compound  system  theory  remark  result
baddeleyite (zirconium(IV) oxide)  Pd-for-Zr substitution, charge 0, atom: Pd with 6 O at 1.96 to 2.15 Å, part of the defect  r2SCAN ΔSCF  such values missed their lab check, which had only other elements  Pd 3d core-level binding energy shift relative to substitutional Pd on the Zr site in charge state -2 3.09 eV; initial-state Pd 3d binding-energy shift with respect to the Pd_Zr defect with charge -2 3.84 eV; final-state component of the Pd 3d CLS (vs. Pd_Zr with q = -2) -0.75 eV
α-aluminum(III) oxide  Pd-for-Al substitution, charge -3, atom: Pd with 3 O at 2.10 Å, part of the defect  r2SCAN ΔSCF  such values missed their lab check, which had only other elements  Pd 3d core-level binding energy shift relative to substitutional Pd on the Al site in charge state +1 -9.93 eV; initial-state Pd 3d binding-energy shift with respect to the Pd_Al defect with charge +1 -10.99 eV; final-state component of the Pd 3d CLS (vs. Pd_Al with q = +1) 1.06 eV